First-principles data

Compound & Space group & Functional & Volume [Å³/atom] \\
\hline
CoCuAl$_2$ intermetallic & P4/mmm, no. 123 & MACE-MPA-0 (machine-learned potential) & 12.3 \\